Within r2SCAN+rVV10, a surface N atom (bonded to 5 Ti, and to Si of the adsorbate; level with the adsorbate-free surface's top heavy atom) beside intact adsorbed SiH3(NMe2) on bare TiN (100) substrate (surface coverage 0.86 nm⁻²) is found to have a shortest N–Ti bond of 2.13 Å, a largest bond length d(N–Ti) of 2.25 Å and a distance from surface N to the bonded Si atom of the adsorbate of 1.75 Å.